Computed values

We ran r2SCAN on hexagonal ThIrSb (P-62m, hexagonal) and found that its crystal density is 13.01 g/cm^3, its energy relative to competing phases is 165 meV atom⁻¹, its cohesive energy is 6.09 eV/atom and its electronic DOS g(EF) is 0.50 per eV per atom. We ran r2SCAN+rVV10 on orthorhombic Ga3AsS3 (Pmn2_1, orthorhombic) and found that its bulk modulus B0 is 44 GPa. When monoclinic Pt2IrTeSe5 (Pm, monoclinic) is calculated with r2SCAN, the net magnetic moment μ is 0.00 Bohr magnetons per atom. We ran PBE0 on monoclinic RbTlEr4Ta2W4O24 (P2_1, monoclinic) and found that its volume is 20.8 A^3/atom. We ran r2SCAN on AgCuSiTe3 (Cc) and found that its volume is 28.1 A^3/atom. When a tetragonal Sc2Al5Si(113) slab (P4/mmm, tetragonal) is calculated with r2SCAN+rVV10, the E_surf is 1.32 J/m². We ran r2SCAN on a rock salt vanadium(IV) carbide(100) slab and found that its E_surf is 1.34 J/m². Experiment gives VC (Fm-3m) a mean surface energy of 1.35 J/m². We ran r2SCAN+U on tetragonal Bi2NiO4 (P4/ncc, tetragonal) (temperature: 300) and found that its lattice thermal conductivity along the most conductive direction at room temperature (BTE, r2SCAN+U) is 6.43 W/(m·K), its average κL at room temperature without isotope scattering (r2SCAN+U, phonon BTE) is 6.14 W/(m·K), its Γ_4ph/Γ_total of heat-carrying phonons at room temperature (r2SCAN+U, BTE) is 6.3 %, its phonon mean free path at 50% cumulative lattice thermal conductivity at room temperature (BTE, r2SCAN+U) is 79.3 nm, its κL along a at room temperature (BTE, r2SCAN+U) is 5.97 W/(m·K) and its b-axis lattice thermal conductivity κl at room temperature from Boltzmann transport theory at the r²SCAN+U level is 5.97 W/(m·K). When monoclinic Hf5O2N5 (C2/m, monoclinic) is calculated with r2SCAN, the G is 144 GPa and the tensile modulus is 364 GPa. We ran r2SCAN on hexagonal La2AlI3 (P-6m2, hexagonal) (remark: the magnetic order is undecided) and found that its net magnetic moment μ is 0.19 Bohr magnetons per atom. We ran r2SCAN on KCuS2 (Cmcm) and found that its G is 8 GPa and its tensile modulus is 21 GPa. We ran anisotropic Eliashberg theory in r2SCAN on tetragonal Zr2Zn (I4/mmm, tetragonal) (spin-orbit: if heavy) and found that its anisotropic Eliashberg Tc (r2SCAN, with any spin-orbit correction) is 3.4 K. When AlSiS3 (R-3) is calculated with HSE06+D3, the computed minimum vertical gap between the valence and conduction bands is 3.35 eV, the crystal density is 2.75 g/cm^3 and the energy relative to competing phases is 27 meV atom⁻¹. We ran Boltzmann equation in r2SCAN on orthorhombic beryllium silicon nitride and found that its relative coherence contribution to the lattice thermal conductivity at room temperature (BTE, r2SCAN) is 0.18 %, its anisotropy factor κ_lat(max)/κ_lat(min) at room temperature from the BTE with the r2SCAN meta-GGA is 1.05, its worst-direction phonon thermal conductivity kph at room temperature (Boltzmann transport, r2SCAN) is 144.67 W/(m·K), its mean fractional phonon linewidth at room temperature from r²SCAN Boltzmann transport calculations is 0.16 %, its average κL at room temperature (BTE, r2SCAN) is 149.10 W/(m·K) and its mean phonon thermal conductivity κph at room temperature and 20 nm grain size calculated with the r2SCAN functional is 21.6 W/(m·K). When monoclinic SnOF2 (C2/c, monoclinic) is calculated with HSE06, the computed minimum vertical gap between the valence and conduction bands is 3.95 eV. When a rhombohedral V6ReFe3(10-11) slab (R-3m, rhombohedral) is calculated with r2SCAN, the E_surf is 2.89 J/m². When triclinic CuPdO3 (P-1, triclinic) is calculated with r2SCAN+U, the computed minimum vertical gap between the valence and conduction bands is 1.21 eV. We ran r2SCAN with independent particles and HSE06's gap, at long wavelengths on monoclinic bismuth orthoniobate (C2/c, monoclinic) (gap: HSE06, wavelength: 450, thickness: 500) and found that its long-wavelength refractive index (IPA) is 2.41 and its long-wavelength birefringence in the independent-particle approximation is 0.152. We ran r2SCAN on orthorhombic ZnMnSnN3 (C222, orthorhombic) and found that its max. atomic moment is 2.89 Bohr magnetons, its saturation magnetisation μ_0M_s is 0.00 T and its energetic preference for ferromagnetism over the lowest-lying alternative ordering is -7 meV per magnetic atom. We ran r2SCAN on rhombohedral Ca2YCu2Si2S (R-3m, rhombohedral) and found that its phonon-limited electrical resistivity at room temperature in the lowest-resistivity direction is 17.04 μΩ cm. When trigonal ordered ZnGa0.5Al1.5 (P-3m1, trigonal) is calculated with r2SCAN, the spin polarization of the current (negative for minority spin) is 0.00 %, the smallest principal value of the plasma frequency tensor is 9.61 eV, the largest plasma energy ħω_p along any direction is 10.27 eV, the resistivity–mean free path product is 6.8 10⁻¹⁶ Ω m², the ρ0λ along the optimal transport axis is 6.5 10⁻¹⁶ Ω m² and the highest ρλ among the transport axes is 7.4 10⁻¹⁶ Ω m². When cubic GeV2O4 (Fd-3m, cubic) (temperature: 300) is calculated with Boltzmann equation in PET-OMat, on a structure that the potential relaxed and DFT didn't, the off-diagonal fraction κOD/κL at room temperature (phonon Boltzmann transport, MLFF) is 2.06 %, the relative weight of the four-phonon channel in the scattering of phonons that carry heat, from MLIP-based Boltzmann transport at room temperature is 2.5 %, the Λ50 at room temperature (phonon BTE, MLIP) is 92.6 nm, the a-axis lattice thermal conductivity at room temperature (BTE, machine-learned potential) is 32.63 W/(m·K), the lattice thermal conductivity κb at room temperature from BTE calculations with an ML potential is 32.63 W/(m·K) and the c-axis lattice thermal conductivity at room temperature from the Boltzmann transport equation with a machine-learned potential is 32.63 W/(m·K). When rhombohedral MgMnO2 (R-3m, rhombohedral) (temperature: 300) is calculated with Boltzmann equation in PET-OMat, on a structure that the potential relaxed and DFT didn't, the isotropic average of the lattice thermal conductivity κl at room temperature from MLP-based BTE calculations is 12.56 W/(m·K), the lattice thermal conductivity along the most conductive direction at room temperature from the Boltzmann transport equation with a machine-learned potential is 13.11 W/(m·K), the lowest principal lattice thermal conductivity (LTC) at room temperature from a phonon BTE calculation with a machine learning potential (MLP) is 11.46 W/(m·K), the anisotropy factor κ_lat(max)/κ_lat(min) at room temperature from the BTE with MLIP force constants is 1.14, the κL,avg (300 K, isotopically pure, BTE, MLIP) is 12.72 W/(m·K) and the mean relative phonon linewidth at room temperature (BTE, machine-learning potential) is 2.30 %. When orthorhombic NbZnSi (Cmcm, orthorhombic) is calculated with r2SCAN, the volume is 15.4 A^3/atom. We ran r2SCAN on orthorhombic YSb3Te7Se2 (C222_1, orthorhombic) and found that its computed Kane energy parameter of the lowest vertical band-to-band transition is 0.12 eV. When tetragonal Pd5CdAs (P4/mmm, tetragonal) is calculated with r2SCAN, the crystal density is 10.57 g/cm^3, the cohesive energy is 3.90 eV/atom and the electronic DOS g(EF) is 0.28 per eV per atom. We ran Boltzmann equation in r2SCAN+rVV10, with P's mass set to 74.9 on rhombohedral SrThAsP (R3m, rhombohedral) (temperature: 300, grain: 50, mass of: P, mass: 74.9) and found that its average lattice thermal conductivity at room temperature (BTE, r2SCAN) with the atomic mass of one element changed is 8.61 W/(m·K), its largest principal value of the r2SCAN BTE lattice thermal conductivity tensor at room temperature with the mass of one element artificially altered is 9.91 W/(m·K), its smallest principal component of the lattice thermal conductivity tensor at room temperature from the Boltzmann transport equation with r²SCAN and a modified mass for one element is 6.00 W/(m·K), its κ_lat anisotropy ratio (max/min) at room temperature from the r2SCAN phonon BTE with mass substitution on a single element is 1.65, its isotopically pure average lattice thermal conductivity at room temperature (r2SCAN, BTE, one element's mass changed) is 8.66 W/(m·K) and its average phonon linewidth-to-frequency ratio at room temperature from the r2SCAN Boltzmann transport equation with the mass of one element modified is 0.52 %. When ZnGaON (P3m1) (temperature: 300, grain: 20) is calculated with Boltzmann equation in PET-MAD, on a structure that the potential relaxed and DFT didn't, the average lattice thermal conductivity at room temperature for a grain size of 20 nm (BTE, machine-learning potential) is 11.08 W/(m·K). When cubic K4Tl4Al6Si6O24ClF (P23, cubic) is calculated with r2SCAN, the E_f is -2.79 eV/atom. We ran r2SCAN with independent particles and HSE06's gap, at long wavelengths on tetragonal Zr2O3S (P4/nmm, tetragonal) and found that its long-wavelength birefringence in the independent-particle approximation is 0.030 and its long-wavelength refractive index (IPA) is 2.64. When Al2WCN2 (R3m) is calculated with r2SCAN, the bulk modulus B0 is 251 GPa. We ran r2SCAN on hexagonal Sc4SbS3 (P6_3/mmc, hexagonal) and found that its bulk modulus B0 is 95 GPa.